DFT results

At the DFT (r2SCAN) level, a NbPt5V4(101) slab (P4/mmm) (10.7 Å thin film) shows a calculated band gap of 0.00 eV.
According to DFT (r2SCAN), a FO4Rb3(100) slab (I4/mmm) (6.1 Å thin film) has a work function of 3.80 eV.
At the SevenNet-0 (machine-learned potential) level, the (001) surface of RuH (Fm-3m) (11.9 Å film) shows a surface energy of -0.76 J/m2.
At the DFT (r2SCAN) level, V_In× in In2Mg6Rh (P31m) (supercell of 54 atoms) shows a density of states within about 0.4 eV of the Fermi level of 0.358 states/eV per atom.
At the DFT (r2SCAN) level, Ag_Zn in β-MoO4Zn (1/4 substitution) shows a substitution energy of 3.70 eV.
At the PBEsol+SOC level, C2UV (Pnma) shows a density of states within about 0.4 eV of the Fermi level of 1.056 states/eV per atom.
At the revM06 level, V_Al× in Al2SrTe4 (Cccm) (supercell of 28 atoms) shows a calculated gap between filled and empty levels of 0.000 eV.
At the hybrid DFT (HSE06) level, Pt5Zr3 (P4/mmm) shows a density of states within about 0.4 eV of the Fermi level of 0.342 states/eV per atom.